Simulation summary

HSE predicts that Zn$_{2}$LiNaK$_{2}$Te$_{4}$ (space group C222) (remark: doubtful: it includes the strain energy of another functional's geometry) has an alloy formation enthalpy from the I-4m2 parent compounds KLiZnTe$_{2}$ and KNaZnTe$_{2}$ of -1.159 meV per atom.